DFT results

aqueous half-reaction [MoO(OH)(H2O)4]²⁺ + H⁺ + e⁻ ⇌ [MoO(H2O)5]²⁺
functional: LC-ωPBE-D3(BJ)/SMD//B3LYP-D4 with no outer waters
remark: the same calculation in ωB97M-V/SMD missed its lab check; the method's mean absolute error on like measurements is 0.44 V
standard reduction potential E° versus the standard hydrogen electrode: 0.32 V

α-quartz silicon dioxide, carbon on the oxygen site (C$_\text{O}$), total magnetic moment 1 μB for q = +1 and 2 μB for q = 0, metastable configuration at q = 0
functional: HSE06
remark: one charge is never the lowest (negative U); one vibration describes it poorly; from an extrapolated curve; such barriers missed their lab check, and real ones can be far lower
classical thermal barrier for electron capture from the 1D configuration-coordinate model, starting charge state +1: 0.00 eV
E$_b$ (Marcus), electron capture, q = +1: 0.01 eV
Marcus barrier for hole capture in charge state 0: 0.51 eV

gaseous In(OiPr)
functional: ωB97M-V//PBE0-D3(BJ)
ground-state multiplicity: 1

polar orthorhombic (Pca21) ZrO2 with Mg on 3.12% of the cation sites and compensating vacancies on 1.56% of the O sites, stress-free, one quasi-random Zr31MgO63 cell
functional: r2SCAN+rVV10
Z*(Mg), mean: 2.28 e
Z*(Zr), mean: 5.34 e
Z*(O), mean: -2.66 e

gas-phase dissociative ionization e⁻ + SiMeI2 → SiMeI + I⁺ + 2 e⁻
functional: CCSD(T)//ωB97X-D3(BJ)
remark: not checked against measurements
thermochemical threshold E$_{th}$(0 K): 12.09 eV

O-deficient, Gd-doped monoclinic Hf$_{0.5}$Zr$_{0.5}$O$_2$ (P21/c), 18.8% of cation sites holding Gd and 4.69% of O sites empty for charge neutrality, stress-free, Hf$_{13}$Zr$_{13}$Gd$_6$O$_{61}$ SQS supercell, one configuration
functional: PBEsol
mean strain-clamped static permittivity, electronic plus ionic: 18.8
smallest principal static relative permittivity, strain-clamped: 16.6
intermediate principal low-frequency dielectric constant at constant strain, ionic plus electronic: 19.4
ε$_{max}$^S (static, largest principal value): 20.5

the second transition state in the aqueous cleavage of the Si-Si bond of SiH(OH)-SiH2 in the ring SiH(OH)(SiH2)3 (a cluster model of amorphous silicon) by water, 3 further explicit waters, in pure water, direct path with no adduct; at this point: 2 H transfers
functional: B3LYP-D4/C-PCM
Si–Si distance to the leaving group: 4.113 angstrom
absolute value of the imaginary frequency: 486 cm^-1

SiCl$_2$CH$_3$* → CH$_3$* + SiCl$_2$* reaction on silicon-terminated IrSi(011) (axes b < a < c)
functional: RPBE//rev-vdW-DF2
activation energy from the adsorbed reactant: 0.94 eV

zincblende silicon carbide, interstitial gold atom (Au$_\text{i}$), Δμ$_i$ = 0 for all elements, relative to the elemental phases
functional: r2SCAN with HSE06 band edges
remark: a lower state may be missing; not checked against measurements
formation energy (E$_F$ = E$_g$/2): 9.36 eV
q minimizing the formation energy E$_f$(q) at E$_F$ = E$_g$/2 above the VBM: 1 e

AlBr* + * → Al* + Br* on Mo(110), with * a surface site
functional: r2SCAN+rVV10//rev-vdW-DF2
remark: this method puts whole depositions too far uphill
reaction energy relative to isolated adsorbed species, without coadsorbate interactions: -0.56 eV

polar o-ZrO$_2$ with 6.25% of the cations replaced by Er and 1.56% of the O sites left vacant as compensation, (001)-oriented film at -2% biaxial strain, single Zr$_{30}$Er$_2$O$_{63}$ special quasirandom structure
functional: r2SCAN+rVV10
density (ρ): 6.353 g/cm³
effective infrared-active mode frequency: 313 cm^-1

InGaZnO$_4$ (amorphous, low density, 5.24 g/cm³), O atom (bonded to 2 Ga and 1 Zn; 3.57 Å from the defect) at an O vacancy (charge 0; the missing O was bonded to 1 In and 2 Zn; nearest metals In at 1.7 Å, Zn at 1.7 Å, Zn at 2.9 Å, Ga at 3.1 Å and Ga at 3.3 Å)
functional: r²SCAN
remark: not checked against measurements; a learned potential made the glass; with the core hole its sign may differ
initial-state O 1s binding energy relative to the average for oxygen in the defect-free film: 0.44 eV
initial-state contribution to the O 1s binding energy shift, referenced to the same atom with no defect present: 0.48 eV

amorphous TiSi2O6, reaction Ti-O + H2O → Ti-OH + H-O of one molecule with one Ti-O bond, at one 2.18 Å bond picked for a low transition state and for a low product, with the attacked Ti bonded to 6 O, and the leaving O to 3 Ti at angles of 92° and 98° to the bond
functional: PBE0-D3(BJ) on r2SCAN+rVV10 geometries
remark: barely checked against measurements; a learned potential made the glass; other bonds change too; probably about 0.2 eV too low, to judge by coupled cluster on molecules; the search is unsure in glasses with a metal
E(TS) − E(free molecule) − E(empty glass): -0.48 eV
activation barrier ΔE‡ referenced to the molecule's most stable precursor state at the bond: 0.52 eV

hydroxylated monoclinic HfO2(-111), with 2.3 terminal OH and 2.3 bridging OH per nm², reaction O-H* + (O)2Hf(NEtMe)2* → (O)3Hf(NEtMe)* + HNEtMe (later ligand exchange; following O-H* + Hf(NEtMe)4 → O-Hf(NEtMe)3* + HNEtMe and then O-H* + O-Hf(NEtMe)3* → (O)2Hf(NEtMe)2* + HNEtMe; the grafted Hf is bonded to three O of the surface), 1.31 nm² cell
functional: transition-state theory on rev-vdW-DF2//r2SCAN+rVV10
remark: r2SCAN+rVV10 missed its lab check on barriers; a lower path may exist; the products lie above the transition state
common logarithm of the reaction rate constant over the barrier (s⁻¹) at T = 100 °C: -1.0
common logarithm of the reaction rate constant over the barrier (s⁻¹) at T = 200 °C: 1.9
common logarithm of the reaction rate constant over the barrier (s⁻¹) at T = 300 °C: 3.8
common logarithm of the reaction rate constant over the barrier (s⁻¹) at T = 400 °C: 5.1

amorphous indium gallium zinc oxide with an atomic ratio of In:Ga:Zn = 1:3:2, In atom (with a share of the trapped electrons; neighbours O at 2.08, 2.16, 2.24 and 2.35 Å; nearest metal Ga at 2.70 Å; 2.13 Å from the defect) at an O vacancy holding one H (charge -1; as H on metal; the missing O was bonded to 3 Ga; nearest metals Ga at 1.4 Å, In at 2.1 Å, Zn at 2.4 Å, Ga at 3.3 Å and Ga at 3.4 Å)
functional: LAK ΔSCF on r2SCAN geometries
remark: not checked against measurements; a learned potential made the glass; metals trap two of the electrons, and in HSE06 such forms are almost never as stable as charge +1; without the cell's charged background, about 0.2 eV higher per unit of positive charge
In 3d core-level shift (CLS) from the mean In binding energy in the pristine film: -0.22 eV

magnesia, sodium on the magnesium site (Na$_\text{Mg}$), lowest-energy structure taken separately for each charge
functional: DD-r2SCAN
remark: not checked against measurements
isotropic elastic dipole in charge state -1 with the Fermi level at the VBM (positive for lattice expansion): 6.0 eV

inward diffusion of O at the Si-terminated MnP-type RhSi(011) surface, axes b < a < c, 1.3 O atoms/nm², from its most stable site on the surface to that up to 2.15 Å deep
functional: r2SCAN+rVV10 + harmonic transition-state theory on rescaled rev-vdW-DF2 geometries and vibrations
remark: not checked against measurements
log₁₀(k/s⁻¹) at 200 °C: -17.3
log₁₀(k/s⁻¹) at 300 °C: -12.1
log₁₀(k/s⁻¹) at 400 °C: -8.4

interstitial O in non-crystalline Ga$_2$O$_3$, site where the 0 charge state forms a peroxide anion, each O coordinated to two Ga, at 1.95 and 1.97 Å for one O and 1.91 and 2.03 Å for the other
functional: HSE06
remark: a learned potential made the glass; not checked against measurements, and a related check on crystals missed; a single hole may be bound too weakly; one site in one model
defect correlation energy U_eff: -0.53 eV

the gas-phase dissociative electron attachment e⁻ + CoCp → Co + Cp⁻
functional: CCSD(T)//ωB97X-D3(BJ)
remark: not checked against measurements
thermochemical threshold E$_{th}$(0 K): 1.67 eV

gaseous SbH2, name: antimony dihydride
functional: ωB97X-D3(BJ)
ω_1 (harmonic, 3 modes in ascending order): 870 cm^-1
ω_2 (harmonic, 3 modes in ascending order): 2005 cm^-1
ω_3 (harmonic, 3 modes in ascending order): 2007 cm^-1

free pair of neutral titanium and lanthanum atoms, lowest state found, referenced to the free atoms
functional: scalar-relativistic MP2
remark: not checked against measurements
interaction energy ΔE$_{int}$ at 0.9 Å: 252.0 eV
interaction energy ΔE$_{int}$ at 1 Å: 160.5 eV
interaction energy ΔE$_{int}$ at 1.1 Å: 103.3 eV
interaction energy ΔE$_{int}$ at 1.2 Å: 67.66 eV
interaction energy ΔE$_{int}$ at 1.3 Å: 43.89 eV
interaction energy ΔE$_{int}$ at 1.4 Å: 27.37 eV

gaseous AlMe2(dmp)⁺, doublet, cation of: (3-dimethylaminopropyl)dimethylaluminium
functional: ωB97X-D3(BJ)
shortest Al–C bond length (central atom to ligand): 1.934 angstrom
maximum centre-to-ligand Al–C distance: 2.367 angstrom
Al–N interatomic distance: 2.000 angstrom
minimum bond angle θ(C–Al–C): 102 deg
maximum bond angle θ(C-Al-C): 132 deg
θ$_{min}$(C–Al–N): 86 deg

Mg2Ni3P (space group R-3m)
functional: TASK
remark: not checked against measurements
ballistic conductance per unit area across the (0001) plane: 0.975 ×10¹⁵ S/m²
ballistic conductance per unit area across the (10$\bar{1}$0) plane: 0.550 ×10¹⁵ S/m²
ballistic conductance per unit area across the (11$\bar{2}$0) plane: 0.539 ×10¹⁵ S/m²
ballistic conductance per unit area across the (10$\bar{1}$1) plane: 0.592 ×10¹⁵ S/m²
ballistic conductance per area, mean over all planes: 0.713 ×10¹⁵ S/m²

gaseous SeF4, name: selenium tetrafluoride
functional: CCSD(T)//ωB97X-D3(BJ)
adiabatic electron affinity EA_ad: 2.11 eV

bare amorphous Al$_2$O$_3$ surface, bis(ethylcyclopentadienyl)ruthenium adsorbed, 1.11 nm² supercell, gas pressure 10 Pa
functional: transition-state theory on rev-vdW-DF2//r2SCAN+rVV10
remark: this method missed its lab check on desorption; includes a rearrangement of the surface; one patch of a glass that a learned potential made
log10 θ$_{eq}$ of the intact molecule at 250 °C, neglecting reactions: -0.7

polar orthorhombic (Pca21) ZrO2 with La on 6.25% of the cation sites and Nb on 6.25% of the cation sites, (001) film at 0% biaxial strain, one quasi-random Zr28La2Nb2O64 cell, single domain, axis 1 the long one and 3 along the polarization as counted from fluorite
functional: PBEsol
remark: not checked against measurements
piezoelectric coefficient e$_{33}$: -1.81 C/m²
piezoelectric coefficient e$_{31}$: -1.90 C/m²
piezoelectric coefficient e$_{32}$: -1.80 C/m²
piezoelectric coefficient e$_{15}$: -0.29 C/m²
piezoelectric coefficient e$_{24}$: 0.86 C/m²

H-terminated Si(111) with one H per top-layer Si atom, etch step (*Si)3SiH + HF(g) → (*Si)3SiF + H2(g) (HF replacing H), 1.15 nm² surface cell
functional: r2SCAN+rVV10
bond length of the newly formed Si–F bond in the product state: 1.62 angstrom

O-deficient, Mg-doped monoclinic ZrO$_2$ (P21/c), 3.12% of cation sites holding Mg and 1.56% of O sites empty for charge neutrality, polar-phase (001) in-plane lattice, ε$_∥$ = +2%, this phase in its lowest-energy epitaxial orientation, single quasirandom Zr$_{31}$MgO$_{63}$ supercell
functional: LDA
remark: not checked against measurements
ΔE vs. polar Pca21 film: -70.2 meV per formula unit

free pair of neutral chlorine and tungsten atoms, lowest electronic state found, classical scattering, repulsive part of the potential, W projectile on a stationary Cl target, lab-frame energy
functional: scalar-relativistic r2SCAN
remark: not checked against measurements
S$_n$ at 619 eV: 692 eV Å²
S$_n$ at 1856 eV: 1290 eV Å²
S$_n$ at 6186 eV: 2290 eV Å²
S$_n$ at 18558 eV: 3540 eV Å²

the gas-phase dissociative electron attachment e⁻ + AlMe2(OSiMe3) → AlMe(OSiMe3) + CH3⁻
functional: B2GP-PLYP-D3(BJ)//ωB97X-D3(BJ)
remark: not checked against measurements
thermochemical threshold E$_{th}$(0 K): 3.50 eV

an O vacancy in a stack of monoclinic HfO2(010) between TiN(001) electrodes, 9.5 Å from the electrode's outer plane at interface 1, in the monoclinic HfO2, at a site bonded to 4 Hf, 9.4×10¹³ per cm²
functional: HSE06
remark: one site in one model; not checked against measurements
formation energy with the electron reservoir at the electrode Fermi level and O$_2$ molecules as the atomic reservoir: 6.47 eV
scavenging energy of this site's O into the electrode onto an inner N site, the displaced N moving towards or into the interface (negative if favorable): 6.84 eV
E$_{scav}$(O), this site → pre-existing V_N in the electrode (negative = exothermic): 2.46 eV
energy change on moving this site's O atom to the closer interface (negative if energetically favorable): 0.61 eV

gas-phase reaction HfBr(OMe)3 → HfBr(OMe)2 + OMe
functional: r2SCAN-D4//PBE0-D3(BJ)
remark: not checked against measurements
bond dissociation enthalpy, ΔH_298: 470.4 kJ/mol